compound	symmetry	system	method	remark	result
Mg₂Cu	Fddd, no. 70	lattice parameters ordered a < b < c	DFT-PBEsol	not checked against measurements	electron-phonon coupling strength λ 0.185; λ_tr (∥ a) 0.175; transport electron-phonon coupling constant λ_tr along b 0.181; transport electron-phonon coupling constant λ_tr along c 0.173; ω_ln (log-averaged phonon frequency) 18.5 meV
CF₂ on amorphous SiO₂ carrying OSiMe3 and OH at 2.1 and 2.1 per nm², respectively	-	molecular adsorbate, areal density 0.69 nm⁻²	r2SCAN+rVV10	not checked against measurements; one small patch, and a learned potential made the glass; the surface is metastable, as it has a lower form; at best metastable, as a reacted form is lower in r2SCAN+rVV10	adsorption energy, defined as E(adsorbate/surface) − E(surface) − E(free adsorbate) -0.33 eV
amorphous InGaZnO₄ with 6.9 OH groups/nm²	-	C atom (bonded to 3 H and C; one of 2 alike) of intact adsorbed iPrOH, adsorbed at an areal density of 0.86/nm²	PBEsol ΔSCF on r2SCAN+rVV10 geometries	its lab check passed, but had no case like this; one small patch, and a learned potential made the glass; the surface is metastable, as it has a lower form	C 1s core-level binding energy (CLBE, from the surface's pre-adsorption vacuum level, aligned to one measured peak) 290.06 eV
single gas-phase pair of neutral Li and Pt atoms	-	pair energy minus the sum of the isolated-atom energies, lowest state found	scalar-relativistic PBE0	not checked against measurements	interaction potential at an internuclear distance of 0.4 Å 728.7 eV; interaction potential at an internuclear distance of 0.45 Å 520.9 eV; interaction potential at an internuclear distance of 0.5 Å 379.5 eV; interaction potential at an internuclear distance of 0.6 Å 211.8 eV
polar orthorhombic HfO₂ (space group 29) with cation-site Bi at 12.5% and compensating O vacancies on 3.12% of the O sublattice	-	0 GPa, one Hf₂₈Bi₄O₆₂ quasirandom supercell, spatially uniform +P to −P switching, cross-plane oxygen motion through Pbcm	HSE06 on r2SCAN+rVV10 geometries	not checked against measurements	ΔE_sw (switching barrier) 209.3 meV per formula unit
clean W(110)	-	reaction C5HF6O2* + H2O → Hhfac + OH* at a full inhibitor layer of hexafluoroacetylacetone (enol) (bound by Hhfac → C5HO2F6* + ½ H2; 2.0 per nm²), lateral cell area: 1.48 nm²	r2SCAN+rVV10	-	F–W separation at the saddle point for the bond that breaks 2.59 Å; lower limit of the transition-state imaginary frequency 648 cm⁻¹; zero-point correction to the TS energy referenced to the separated reactants 0.00 eV
O at the asymmetric 52.2° grain boundary (3 -4 0)/(2 -11 10) (Σ75) in CsCl-type NiAl	-	lowest arrangement found, 4.88 solute atoms per nm²	DFT-r2SCAN	the solute changed the boundary's structure; a lower structure may exist	shortest O-Al contact 1.76 Å; mean volume of the Voronoi polyhedra centred on solute oxygen atoms 12.4 Å3
single gas-phase pair of neutral Na and Pb atoms	-	different orbitals for different spins, lowest state found	scalar-relativistic r2SCAN	-	twice the total spin projection (2S_z) at 2 Å 3; twice the total spin projection (2S_z) at 2.2 Å 3; twice the total spin projection (2S_z) at 2.4 Å 3; twice the total spin projection (2S_z) at 2.6 Å 3
gaseous Cu(acac)(N2)	-	name: (acetylacetonato)(dinitrogen)copper	ωB97M-V//ωB97X-D3(BJ)	-	cation relaxation energy (E_relaxed − E_neutral geometry) -0.34 eV
P42/nmc-phase ZrO₂ (tetragonal)	-	epitaxially strained to the (111) plane of the polar phase at +3% biaxial strain, in its own lowest-energy orientation	HSE06 on r2SCAN+rVV10 geometries	not checked against measurements; the tetragonal cell is distorted, and is tetragonal only on average; the atoms moved further after the cell was relaxed, which leaves some stress	calculated band gap 5.49 eV
RuAl	Pm3̄m, no. 221	random distribution of interstitial hydrogen, 2.8 for every 100 atomic sites of the perfect crystal	DFT-PBEsol	-	minimum H–H nearest-neighbor distance 2.45 Å; minimum interatomic distance r_min for H-Al pairs 1.83 Å; minimum interatomic distance r_min for H-Ru pairs 1.67 Å; minimum Al–Al nearest-neighbor distance 2.83 Å; minimum interatomic distance r_min for Al-Ru pairs 2.51 Å; minimum Ru–Ru nearest-neighbor distance 2.90 Å
the reaction RhCl(PF3)2* → Rh(PF3)2* + Cl* on Rh(111)	-	-	rev-vdW-DF2	this method puts whole depositions too far uphill	reaction energy for separately adsorbed reactants and products -0.06 eV
vapor-phase oxidative addition (OA) step RhCl(PF₃) + CH₄ → RhH(CH₃)Cl(PF₃)	-	-	PBE0-D3(BJ)//ωB97X-D3(BJ)	the same calculation in ωB97M-V missed its lab check on activation energies	activation enthalpy ΔH‡ at 298 K for the triplet pathway from isolated reactants 90.8 kJ mol⁻¹
180° polarization domain wall on (101̄0) in wurtzite-structure Ga₀.₆₈₅Sc₀.₃₁₅N	-	zigzag-type IDB*, one random solid-solution snapshot, N = 216 sites	r2SCAN+rVV10	-	⟨d(Ga)⟩ in the domain interior 1.960 Å; ⟨d(Sc)⟩ in the domain interior 2.076 Å; mean bond distance around Ga atoms at the domain wall 1.954 Å; mean bond distance around Sc atoms at the domain wall 2.087 Å
[Au(H₂O)₄]³⁺(aq)	-	square planar, spin multiplicity 1	ωB97M-V/SMD//B3LYP-D4 with no outer waters	-	min. Au–O(aqua) Wiberg bond order (WBO) 0.41; largest Au–water Wiberg bond order 0.42
gas-phase ion-pair formation e⁻ + GaH2(OiPr) → GaH2⁻ + OiPr⁺ (rearranged) + e⁻	-	-	CCSD(T)//ωB97X-D3(BJ)	not checked against measurements	reaction threshold energy from thermochemistry at 0 K 8.70 eV
gaseous [AlCl2(OAc)]2	-	-	PBE0-D3(BJ)	-	dipole moment 0.06 D; energy of the highest occupied molecular orbital -8.91 eV; calculated HOMO–LUMO gap 7.11 eV; zero-point energy (ZPE) 298.3 kJ mol⁻¹; standard molar entropy S°_m(298 K) 582 J/(mol K); harmonic IR peak position of the most intense band 1666 cm⁻¹
the reaction W((CH3)3CN)* → W(CH3C(CH2)(CH3)N)* + H* on Si-terminated tetragonal WSi2(112)	-	-	harmonic transition-state theory on r2SCAN+rVV10//rev-vdW-DF2	the same calculation in rev-vdW-DF2 missed its lab check on barriers	200 °C forward rate constant, log10(k/s⁻¹) -6.5; 300 °C forward rate constant, log10(k/s⁻¹) -3.3; 400 °C forward rate constant, log10(k/s⁻¹) -1.0; log10(k_rev/s⁻¹) at 300 °C, per site at unit coverages -4.9
the gas-phase reaction YCp2(hmds) → YCp2 + hmds	-	hmds: bis(trimethylsilyl)amido	a collision-limit estimate on PBE0-D3(BJ)	not checked against measurements	log10 of an upper bound on the high-pressure rate constant in s⁻¹ at 200 °C -28.7; log10 of an upper bound on the high-pressure rate constant in s⁻¹ at 300 °C -19.9; log10 of an upper bound on the high-pressure rate constant in s⁻¹ at 400 °C -13.7
zinc blende Al0.75Sc0.25N with In on 2.08% of the cation sites	-	stress-free, one quasi-random Al35Sc12InN48 cell	DFT (LDA)	not checked against measurements	lattice parameter a 4.470 Å
gas-phase reaction Zn(NMe2)2 + H2S → Zn(NMe2)(SH) + HNMe2	-	-	ωB97M-V//PBE0-D3(BJ)	not checked against measurements; the reactants first form a complex; the barrier from the reactants' complex may be much higher	enthalpy of activation at 298 K (one step, relative to separated reactants) -10.8 kJ mol⁻¹; ΔG‡ (298 K, 1 bar), one step, relative to separated reactants 31 kJ mol⁻¹; ΔG‡ (500 K, 1 bar), one step, relative to separated reactants 60 kJ mol⁻¹; ΔG‡ (700 K, 1 bar), one step, relative to separated reactants 89 kJ mol⁻¹
ZnO (P63mc) with Al on 2.78% of the Zn sites (1.2×10²¹ cm⁻³)	-	periodic array of neutral dopants, at the undoped r2SCAN lattice, no spin-orbit coupling	HSE06 on r2SCAN geometries	this method missed its lab check	free-carrier optical mass for light polarised along c (rigid-band host, equal electron concentration) 0.435 mₑ; Drude effective mass transverse to the c axis of the dopant-free host with the same number of electrons in rigid bands 0.453 mₑ
decomposition of adsorbed Ru(PF₂)(PF₃)₂ to adsorbed Ru(PF₃)₂ and adsorbed PF₂ on the Ru(0001) surface	-	-	rev-vdW-DF2	this method puts whole depositions too far uphill	reaction energy for separately adsorbed reactants and products 0.26 eV
Ge (Fd-3m) with In on 1.56% of the Ge sites (6.8×10²⁰ cm⁻³)	-	periodic array of neutral dopants, at the undoped r2SCAN lattice, no spin-orbit coupling, conduction band edge taken at L	LAK on r2SCAN geometries	not checked against measurements	hole–dopant scattering potential (rms matrix element × cell volume) for states 0.55 Å⁻¹ apart and 0.38 eV from the band edge 100 eV Å³